Computed values

PBE gives Ta2CaO6 (space group P42/mnm) (+2.4% biaxial strain in the (100) plane, other dimensions held) (remark: doubtful) an E(ε) − E(0) of 17.44 meV atom⁻¹.